* Fe3 Ir1(100) surface (Pmmn), 8.0 Å thin film: HISS (remark: doubtful: the result may owe much to the strain of another method's geometry) electron work function 4.79 eV
* Heusler TiCo2Al (Fm-3m), Hf substituting for Co, 1 in 16: v2-sregTM DOS near E_F (about ±0.4 eV) 0.452 states/eV per atom, near-E_F spin polarization 58.67 %, total spin magnetic moment of the cell 8.998 μB, highest spin magnetic moment among all atomic sites 0.979 μB
* WMo3Se8 (P-6m2), Sc substituting for W, 1 in 4: LDA (remark: doubtful) total spin magnetic moment of the cell 0.000 μB, highest spin magnetic moment among all atomic sites 0.000 μB
* gadolinium niobate (P2/c): PBEsol formation energy -3.21 eV atom⁻¹
* Nb1 Rh6 Zr1 (P6_3/mmc), neutral Nb-site vacancy (VNb), 48-atom supercell: HSE06 DOS near E_F (about ±0.4 eV) 0.648 states/eV per atom
* Ag1 Cu1 Ir1 Mg3 Y3 (P3), neutral antisite Mg on the Y sublattice (MgY), 27-atom supercell: AM05 DOS near E_F (about ±0.4 eV) 0.701 states/eV per atom
* Au8CuGe2 (C2/m), (010) surface, 5.3 Å film: r²SCAN electron work function 4.95 eV
* Co3 Ni3 Ru1(11-20) surface (R3m), 6.3 Å thin film: PBEsol total magnetic moment per atom 1.02 μB/atom
* Ba2 Ir3 O9 (I23), substitutional P on the O site (PO) (site 2 of 2), on 1 of 18 sublattice sites: r²SCAN avg. dopant–NN distance (2 neighbors) 1.958 Å, change in average atomic volume 0.108 %
* H2 Ra2 Te1(101) surface (I4/mmm), 12.7 Å thin film: TPSS (remark: doubtful: it includes the strain energy of another functional's geometry) surface energy per unit area 0.43 J m-2
* β-uranium disilicide (P6/mmm): r²SCAN total magnetic moment per atom 0.74 μB/atom
* americium(III) chloride (P6_3/m): PBEsol (remark: doubtful) DOS near E_F (about ±0.2 eV) 1.856 states/eV per atom, near-E_F spin polarization 100 %